Calculated properties

TaRhGa (space group P-62m) / r²SCAN+rVV10 / shear modulus 98 GPa / Young's modulus 258 GPa
Cd4CaBa (space group P6/mmm) / r2SCAN / shear modulus 11 GPa / Young's modulus 30 GPa
Na6TeO6 (space group R-3) / r2SCAN / shear modulus 34 GPa / Young's modulus 82 GPa
Mg2ZnTe3 (space group Cc) / r2SCAN / shear modulus 16 GPa / Young's modulus 43 GPa
BiSc2Se (space group P-6m2) / r2SCAN / shear modulus 43 GPa / Young's modulus 107 GPa
BiSe2 (space group C2/m) / r²SCAN+D4 / shear modulus 14 GPa / Young's modulus 36 GPa
CdSb2 (space group I4122) / r²SCAN+rVV10 / shear modulus 16 GPa / Young's modulus 41 GPa
FeAg2I4 (space group I-42m) / r2SCAN / shear modulus 5 GPa / Young's modulus 14 GPa
NiBiTe (space group P213) / r²SCAN+rVV10 / shear modulus 46 GPa / Young's modulus 117 GPa
LaIn3 (space group Pm-3m), no spin / r2SCAN / shear modulus 29.4 GPa / Young's modulus 74.9 GPa
monoclinic Y2O3 / r2SCAN / shear modulus 69 GPa / Young's modulus 181 GPa [experimental value: Y2O3 (Ia-3): shear modulus 67 GPa; Y2O3 (cubic, Ia-3): Young's modulus 165 GPa (ceramic)]
Al6Fe5 (space group I4/mmm) / r²SCAN+rVV10 / shear modulus 103 GPa / Young's modulus 244 GPa
2H-WSe2 (space group P63/mmc) / r²SCAN+D4 / shear modulus 36 GPa / Young's modulus 86 GPa [experimental value: WSe2 (P63/mmc): Young's modulus 258.6 GPa (monolayer)]
Zr4InSe8 (space group R-3m) / r²SCAN+rVV10 / shear modulus 23 GPa / Young's modulus 52 GPa
KYTe2O6 (space group Pnma) / r2SCAN / shear modulus 22 GPa / Young's modulus 53 GPa
InP3O9 (space group Cc) / r2SCAN / shear modulus 36 GPa / Young's modulus 86 GPa